First-principles data

Calculations on C2/m β-Ga₂O₃ with 4.17% Mo-for-Ga substitution (1.6×10²¹ dopants per cm³) (neutral impurity under periodic boundary conditions, site surrounded by 6 O, cell held at the undoped r2SCAN lattice, without spin-orbit coupling) with LAK on r2SCAN geometries (remark: not checked against measurements) yield a Mo character of the CBM of 1.0 % and a CBM spin splitting (minority − majority) of 0.024 eV.
With TASK on r2SCAN geometries, we obtain for C2/m β-Ga₂O₃ with 8.33% Mo-for-Ga substitution (3.2×10²¹ dopants per cm³) (neutral impurity under periodic boundary conditions, site surrounded by 6 O, cell held at the undoped r2SCAN lattice, without spin-orbit coupling) (remark: not checked against measurements) a Mo character of the CBM of 1.7 % and a CBM spin splitting (minority − majority) of 0.091 eV.
Calculations on Mo-substituted SnO₂ (P42/mnm, 3.12% of the Sn sublattice, dopant concentration 8.6×10²⁰ cm⁻³) (non-SOC calculation, ordered array of neutral impurities, host at its undoped r2SCAN lattice constants) with TASK on r2SCAN geometries (remark: not checked against measurements) yield a Mo character of the CBM of 0.5 % and a CBM spin splitting (minority − majority) of 0.018 eV.